Simulation summary

HSE06-D3(BJ)//r2SCAN+rVV10 gives bis(ethylcyclopentadienyl)ruthenium adsorbed on a-Al2O3 surface covered with fluorine at 7.2 atoms/nm² (surface cell area 1.11 nm²) (remark: not checked against measurements; one patch of a glass that a learned potential made; the slab has a lower form) a molecular adsorption energy (negative if bound) of -1.38 eV.

transition-state theory on rev-vdW-DF2//r2SCAN+rVV10 gives the reaction N-H* + Ru(PhEt)(Et-chd) → N-Ru(PhEt)(Et-chd·H)* (Ru(PhEt)(Et-chd) = (1-ethyl-1,4-cyclohexadiene)(ethylbenzene)ruthenium) on a-Si3N4 surface at coverages of 4.3 nm⁻² for F and 4.3 nm⁻² for NH (in-plane cell area 1.16 nm², pressure of the gas 10 Pa) (remark: this method missed its lab check on sticking probabilities; a lower path may exist; crowded by its periodic images; its edge-sharing tetrahedra may be unusually reactive; one patch of a glass that a learned potential made; the path runs on past a lower product; the product can fall back, so it assumes a further step that takes 1 s; the saddle may be that of another motion; the slab has a lower form; with estimated vibrations) a log10 of the net rate per site in s⁻¹, ignoring competing reactions (150 °C) of -21.8, a log10 of the net rate per site in s⁻¹, ignoring competing reactions (250 °C) of -20.6, a log10 of the net rate per site in s⁻¹, ignoring competing reactions (350 °C) of -19.8 and a log10 of the net rate per site in s⁻¹, ignoring competing reactions (450 °C) of -19.3.

transition-state theory on rev-vdW-DF2//r2SCAN+rVV10 gives the reaction MoO2(acac)2 → MoO(acac)2* + O* (MoO2(acac)2 = bis(acetylacetonato)dioxomolybdenum) on bare Pt(111) (1.67 nm² cell, gas at 10 Pa) (remark: this method missed its lab check on sticking probabilities; a higher saddle may lie on the way; an unconfirmed saddle; its electronic state is in doubt; the product can fall back, so it assumes a further step that takes 1 s; with estimated vibrations) a log10 of the net rate per site in s⁻¹, ignoring competing reactions (150 °C) of -4.1, a log10 of the net rate per site in s⁻¹, ignoring competing reactions (250 °C) of -5.3, a log10 of the net rate per site in s⁻¹, ignoring competing reactions (350 °C) of -7.3 and a log10 of the net rate per site in s⁻¹, ignoring competing reactions (450 °C) of -8.7.

transition-state theory on rev-vdW-DF2//r2SCAN+rVV10 gives Mo(CO)6 adsorbed on W(110) surface covered by half a monolayer of oxygen on triply coordinated sites in a (2×1) pattern (in-plane cell area 1.13 nm², pressure of the gas 10 Pa) (remark: not checked against measurements; a bond of the adsorbed molecule is much longer than in the gas) a log10 of the equilibrium fractional coverage by the intact molecule, ignoring reactions (250 °C) of -8.2.